DFT results

When Ni3RhSi8 (Pm-3m) is calculated with r²SCAN (remark: doubtful), the ΔH_mix relative to NiSi2 (Fm-3m) and RhSi2 (Fm-3m) is -26.11 meV/atom.
When NiRhSi4 (P4/mmm) is calculated with HSE03 (remark: doubtful: it includes the strain energy of another functional's geometry), the ΔH_mix relative to NiSi2 (Fm-3m) and RhSi2 (Fm-3m) is -37.47 meV/atom.